compound & space group & functional & thermal expansion coefficient along the c axis at 300 K calculated with r2SCAN [ppm/°C] \\
\hline
Ag$_{2}$ZnSiTe$_{4}$ & I-4 & r2SCAN, quasi-harmonic to first order & -1.6 \\